cubic yttrium hexaboride (YB6) (Pm-3m, #221), Au substitutional on Y, on 1 of 4 sublattice sites
functional: SCAN
near-Fermi-level density of states (DOS, window half-width ≈ 0.4 eV): 0.123 states/eV per atom

rhombohedral Ga3B2P3Sb2 (R3m, #160), Al substitutional on Ga (next to 3 P), doped with 8.33% aluminum
functional: MS-B86bl
remark: doubtful: differences from other cells or methods may come from unequal k-meshes, smearings or other settings
near-Fermi-level density of states (DOS, window half-width ≈ 0.4 eV): 0.118 states/eV per atom

tetragonal Nb3Au2 (I4/mmm, #139)
functional: r2SCAN
near-Fermi-level density of states (DOS, window half-width ≈ 0.4 eV): 0.612 states/eV per atom

orthorhombic Sr3PdP4 (Immm, #71)
functional: LDA
near-Fermi-level density of states (DOS, window half-width ≈ 0.4 eV): 0.323 states/eV per atom